DFT results

When the reaction HCl* → Cl* + H* on Ru(0001) precovered with 6.9 Cl per nm² (1.02 nm² cell) is calculated with RPBE//rev-vdW-DF2 (remark: an adsorbed state may be short-lived; the saddle is mainly another motion than the bond's breaking), the activation energy from the adsorbed reactant is 0.83 eV.
We ran r2SCAN+rVV10//rev-vdW-DF2 on N2O* → N2* + O* on Mo(110) precovered with 2.7 CH2CHCH2/nm² (1.12 nm² cell) (remark: the same calculation in rev-vdW-DF2 missed its lab check on clean surfaces' barriers; an adsorbed state may be short-lived; it may split as it lands) and found that its activation energy from the adsorbed reactant is 0.01 eV.
We ran optB88-vdW//rev-vdW-DF2 on HCOO* dissociation to CO2* + H* at the (100) surface of rhodium (remark: the same calculation in rev-vdW-DF2 missed its lab check) and found that its activation energy from the adsorbed reactant is 0.71 eV.
We ran r2SCAN+rVV10//rev-vdW-DF2 on the step CH3OH* → CH3* + OH* on the (211) surface of iridium precovered with 1.6 (EtCp) per nm² (1.82 nm² cell) (remark: the same calculation in rev-vdW-DF2 missed its lab check on clean surfaces' barriers) and found that its activation energy from the adsorbed reactant is 1.51 eV, its reverse reaction barrier with respect to separately adsorbed products is 2.86 eV and its energy of the activated complex relative to the reactant in the gas phase is 0.56 eV.
When SiF2* dissociation to SiF* + F* at the (111) surface of platinum is calculated with RPBE//rev-vdW-DF2, the activation energy from the adsorbed reactant is 1.73 eV and the energy of the activated complex relative to the reactant in the gas phase is -1.03 eV.
We ran r2SCAN+rVV10//rev-vdW-DF2 on the reaction Co(tmeda)Cl2* → Co(CH3N(CH2)CH2CH2N(CH3)CH3)Cl2* + H* on Si-terminated CoSi2(111) (tmeda: tetramethylethylenediamine) (remark: the same calculation in rev-vdW-DF2 missed its lab check; the barrier may be far too high, as the path may not begin at the reactant's lowest pose) and found that its activation energy from the adsorbed reactant is 1.34 eV.
When the reaction Ni(Me-amd)2* → Ni(CH3NC(CH3)NCH2)(Me-amd)* + H* on Al/Ni-terminated NiAl(110) precovered with 12.2 Al per nm² (1.64 nm² cell, Me-amd: N,N'-dimethylacetamidinate) is calculated with RPBE//rev-vdW-DF2 (remark: the surface itself rearranges; an adsorbed state may be short-lived), the activation energy from the adsorbed reactant is 1.71 eV.
When CHCN_ad → CH_ad + CN_ad on NiSi(010) (Ni/Si-term., b < a < c) is calculated with r2SCAN+rVV10//rev-vdW-DF2 (remark: the same calculation in rev-vdW-DF2 missed its lab check), the activation energy from the adsorbed reactant is 1.10 eV.